Calculations on an O atom (bonded to 2 In and 1 Ga; 2.43 Å from the defect) at interstitial H (charge -1; as a hydroxyl; nearest metals Ga at 2.5 Å, In at 2.6 Å, Zn at 2.8 Å, Zn at 2.9 Å and In at 3.1 Å) in InGaZnO$_4$ (amorphous) with HSE06 on r2SCAN geometries (remark: such values missed their lab check; a learned potential made the glass; it may ionize in a larger cell; metals trap two of the electrons, and in HSE06 such forms are almost never as stable as charge +1) yield a ¹⁷O quadrupolar coupling constant C_Q of 3.49 MHz.